Calculated properties

LiY4Se5 (I4/m) | r2SCAN | ΔE_f: -2.01 eV per atom
ordered Sr0.8Ca0.2F2 (I4/m) | r2SCAN | cell volume per atom: 15.6 Å^3/atom
Mg3PdAu2 (P4/mmm) | r2SCAN | shear modulus: 36.2 GPa | elastic modulus: 96.4 GPa | Poisson's ratio: 0.33 | ρ: 9.39 g cm⁻³ | inverse volume compressibility: 96.4 GPa | universal elastic anisotropy index: 2.0
LaIr5Si2 (Immm) | r2SCAN | density of states at the Fermi energy including spin-orbit interaction: 0.67 per eV per atom | SOC-corrected cohesive energy: 6.36 eV per atom
CsRb2NpF6 (C2/m) | r2SCAN | electron band mass: 0.54 m_e
C26H36N2O2 (P-1) | r2SCAN+rVV10 | electron band mass: 7.20 m_e
ordered ZnTe0.2Se0.8 (R3m) | r2SCAN | bulk modulus K: 61 GPa
BaCuTeO6 (P312) | r2SCAN | cell volume per atom: 14.7 Å^3/atom